* Na2CdGeSe4 (Pc): a learned potential, harmonic, on a structure that the potential relaxed and DFT didn't lowest zone-center optical phonon frequency (MLIP, imaginary shown as negative) 34 cm-1, MLIP highest zone-center phonon frequency without the non-analytical correction 303 cm-1, lowest vibrational wavenumber among modes that double the unit cell (machine-learned force field, negative when imaginary) -20 cm-1, most negative phonon frequency (MLIP, 0 if no imaginary modes) -20 cm-1, highest phonon frequency from a machine-learned interatomic potential 313 cm-1
* scandium chloride ScCl3 (R-3): HSE06 hybrid DFT calculated band gap 5.17 eV
* rubidium lead bromide RbPbBr3 (Pnma): r²SCAN+rVV10 formation energy -1.44 eV per atom
* osmium gallium boride Os6GaB3 (P-6m2): r2SCAN meta-GGA G-modulus 202 GPa, tensile modulus 506 GPa